Simulation summary

* bare W(110) surface, reaction [C2H5O]* + Ru(tmm)(CO)3 → [C2H5O]Ru(tmm)(CO)2* + CO (Ru(tmm)(CO)3 = tricarbonyl(trimethylenemethane)ruthenium) at a full inhibitor layer of ethanol (bound by EtOH → C2H5O* + ½ H2; 6.7 per nm²), 1.48 nm² supercell: r2SCAN+rVV10 (remark: not checked against measurements; from a constrained structure, not a true saddle) transition-state energy (relative to the separated reactants) 5.05 eV, activation barrier (from the adsorbed state) 5.46 eV
* amorphous SiO2 with 4.1 OH per nm², reaction O-H* + HfCl4 → O-HfCl3* + HCl at a full inhibitor layer of butanoic acid (bound by nPrCOOH + OH* → C4H7O2* + H2O; 3.4 per nm²), 1.45 nm² cell, gas at 10 Pa: transition-state theory on optB88-vdW//r2SCAN+rVV10 (remark: not checked against measurements; from a constrained structure, not a true saddle; one patch of a glass that a learned potential made; the slab has a lower form; with estimated vibrations) log10 of the rate constant of the reaction from the adsorbed state in s⁻¹ (250 °C) -6.3
* step Al(acac)_ad → Al_ad + acac_ad on the Mo(111) slab, acac: acetylacetonate: harmonic transition-state theory on optB88-vdW//rev-vdW-DF2 (remark: the same calculation in rev-vdW-DF2 missed its lab check on barriers; DFT didn't follow the whole path) log10 of the forward rate constant in s⁻¹ (200 °C) 4.7, log10 of the forward rate constant in s⁻¹ (300 °C) 6.2, log10 of the forward rate constant in s⁻¹ (400 °C) 7.3, log10 of the backward rate constant in s⁻¹ (300 °C, per site at unit coverages) 5.3
* C in Fd-3m, in tension along [110], other stresses relaxed: HSE06 on r2SCAN geometries (remark: the same calculation in r2SCAN missed its lab check; in r2SCAN an instability sets in before the peak) ideal tensile strength (estimated at r2SCAN's peak strain) 133.5 GPa